Calculated properties

With r2SCAN+rVV10, we obtain for HfTe5 in Cmcm a calculated energy of the lowest unoccupied state relative to the highest occupied state of 0.000 eV.
With r2SCAN, we obtain for N replacing O in GaLuB2O6 in No. 148 (8.33% N) a calculated energy of the lowest unoccupied state relative to the highest occupied state of 1.885 eV.
With r2SCANh, we obtain for CrCdF6 in No. 148 a calculated energy of the lowest unoccupied state relative to the highest occupied state of 2.183 eV and a largest local spin magnetic moment μ_spin of 1.743 Bohr magnetons.
With HSE06, we obtain for N substituting for P (site 2 of 2) in In4Ga3P2As5 in Cm (1 in 6) a calculated energy of the lowest unoccupied state relative to the highest occupied state of 0.051 eV.
Calculations on zinc-blende ZnPo with TM yield a calculated energy of the lowest unoccupied state relative to the highest occupied state of 0.000 eV.
With HSE06, we obtain for Al3TbB4O12 in No. 155 a calculated energy of the lowest unoccupied state relative to the highest occupied state of 6.364 eV and a largest local spin magnetic moment μ_spin of 5.888 Bohr magnetons.
With rVV10, we obtain for the neutral H interstitial in Hg5CdTe6 in No. 1 (24-atom cell) a calculated energy of the lowest unoccupied state relative to the highest occupied state of 0.000 eV.
Calculations on As replacing S (site 1 of 7) in ordered Mg0.25Zn0.75S0.875Se0.125 in No. 6 (1 in 14) with r2SCAN+D3(BJ)-ATM yield a calculated energy of the lowest unoccupied state relative to the highest occupied state of 0.000 eV.
Calculations on a neutral As vacancy (site 2 of 4) in GaAl3As4 in R3m (under -2% of biaxial strain in the (0001) plane ({111} on the underlying cubic axes), 32-atom cell) with PBEsol yield a calculated energy of the lowest unoccupied state relative to the highest occupied state of 0.000 eV.
With HSEsol, we obtain for Sb replacing Se (next to 2 Hg and 2 Zn) in Zn2HgSSe2 in No. 8 (1 in 12) a calculated energy of the lowest unoccupied state relative to the highest occupied state of 0.000 eV.
Calculations on a neutral W antisite on the Se site in ordered W0.75Mo0.25S1.5Se0.5 in No. 187 (36-atom cell) with TPSSh (remark: doubtful: the run may have ended in a false, metastable or unconverged electronic or spin state) yield a calculated energy of the lowest unoccupied state relative to the highest occupied state of 0.000 eV, a net spin magnetic moment per cell of 0.500 Bohr magnetons and a largest local spin magnetic moment μ_spin of 0.171 Bohr magnetons.
Calculations on Se replacing Cl in elpasolite UNaCs2Cl6 (16.7% Se) with HSE06 yield a calculated energy of the lowest unoccupied state relative to the highest occupied state of 3.026 eV, a net spin magnetic moment per cell of 2 Bohr magnetons and a largest local spin magnetic moment μ_spin of 2.099 Bohr magnetons.
With OFR2, we obtain for Ru substituting for Ta in ZnTa2O6 in P42/mnm (1 in 8) a calculated energy of the lowest unoccupied state relative to the highest occupied state of 0.720 eV.
Calculations on a neutral In-on-P antisite (site 1 of 2) in In3PSb2 in P3m1 (36-atom cell) with PBEsol yield a calculated energy of the lowest unoccupied state relative to the highest occupied state of 0.000 eV.
With r2SCAN, we obtain for AlIn2VO6 in No. 146 a calculated energy of the lowest unoccupied state relative to the highest occupied state of 0.627 eV.
Calculations on O substituting for N in VNCl4 in P-1 (1 in 6) with optB88-vdW yield a calculated energy of the lowest unoccupied state relative to the highest occupied state of 0.300 eV.
Calculations on a neutral Ga vacancy (site 3 of 6) in Ga6NP5 in P3m1 (48-atom cell) with HSEsol (remark: doubtful: the moment doesn't fit the electron count, so bands are partly filled on this k-mesh) yield a calculated energy of the lowest unoccupied state relative to the highest occupied state of 0.000 eV, a net spin magnetic moment per cell of 1.5 Bohr magnetons and a largest local spin magnetic moment μ_spin of 0.316 Bohr magnetons.
Calculations on In substituting for Sn in a sheet of SnAt2 (1 in 12) with HISS yield a calculated energy of the lowest unoccupied state relative to the highest occupied state of 0.794 eV, a net spin magnetic moment per cell of 1 Bohr magnetons and a largest local spin magnetic moment μ_spin of 0.354 Bohr magnetons.
With HSE06, we obtain for vanadium replacing Sn in SnCu2BaSe4 in No. 40 (1 in 4) a calculated energy of the lowest unoccupied state relative to the highest occupied state of 0.840 eV, a net spin magnetic moment per cell of 1 Bohr magnetons and a largest local spin magnetic moment μ_spin of 1.306 Bohr magnetons.
With HSE06, we obtain for Bi substituting for Sn in Na3Sn2F6Cl in R-3c (1 in 4) a calculated energy of the lowest unoccupied state relative to the highest occupied state of 0.000 eV.
With LDA, we obtain for a neutral vacancy on the As sublattice (site 3 of 4) in Al2In5As7 in No. 119 (28-atom cell) a calculated energy of the lowest unoccupied state relative to the highest occupied state of 0.000 eV.
Calculations on a neutral vacancy on the Ga sublattice (site 1 of 2) in ordered Ga0.4Al0.6P0.4Sb0.6 in No. 160 (40-atom cell) with LDA yield a calculated energy of the lowest unoccupied state relative to the highest occupied state of 0.000 eV.
With PBEsol, we obtain for a neutral vacancy on the Al sublattice (site 6 of 6) in Al6PAs3Sb2 in No. 156 (48-atom cell) (remark: doubtful: the moment doesn't fit the electron count, so bands are partly filled on this k-mesh) a calculated energy of the lowest unoccupied state relative to the highest occupied state of 0.000 eV.
With LDA, we obtain for an atomically thin sheet of SbSe2 a calculated energy of the lowest unoccupied state relative to the highest occupied state of 0.000 eV.